thallium uranium fluoride (TlUF₆) in R3̄ by PBEsol (remark: without LO-TO splitting) → highest optical phonon frequency at Γ 590 1/cm
intermetallic SrAgIn in P6̄2m by PET-MAD-S 1.6 (machine-learned potential) (remark: without LO-TO splitting) → highest optical phonon frequency at Γ 131 1/cm
La₈O₈Te₃S in P4/mmm by MACE-MPA-0 (machine-learned potential) (remark: without LO-TO splitting) → highest optical phonon frequency at Γ 530 1/cm
manganese copper telluride (MnCu₃Te₄) in P4̄3m by PBEsol (remark: without LO-TO splitting) → highest optical phonon frequency at Γ 229 1/cm
La3Li3Bi4 in I-43d by MACE-MPA-0 (machine-learned potential) (remark: without LO-TO splitting) → highest optical phonon frequency at Γ 380 1/cm
zirconium molybdenum nickel silicide (ZrMoNi₂Si₄) in P4mm by PET-OMat-S (machine-learned potential) (remark: without LO-TO splitting) → highest optical phonon frequency at Γ 380 1/cm
LiP₃O₈ in C2/m by MACE-MPA-0 (machine-learned potential) (remark: doubtful: it relaxed to a cell whose proportions differ from the given one's by over 8%; without LO-TO splitting) → highest optical phonon frequency at Γ 1249 1/cm
intermetallic MnIr₂In₄ in R3̄m by r2SCAN (remark: not the ground state; without LO-TO splitting) → highest optical phonon frequency at Γ 199 1/cm
CaZnSeTe in R3m by PET-MAD-S 1.6 (machine-learned potential) (remark: without LO-TO splitting) → highest optical phonon frequency at Γ 244 1/cm
lanthanum silver silicide (La₅Ag₄Si) in P4/mmm by PET-OMAD-S (machine-learned potential) (remark: without LO-TO splitting) → highest optical phonon frequency at Γ 234 1/cm
intermetallic Zr₂V₃Cr in R3̄m by PET-OMat-S (machine-learned potential) (remark: without LO-TO splitting) → highest optical phonon frequency at Γ 284 1/cm
alpha-krypton difluoride, at 4 GPa by HSE06+D3 (remark: without LO-TO splitting) → highest optical phonon frequency at Γ 536 1/cm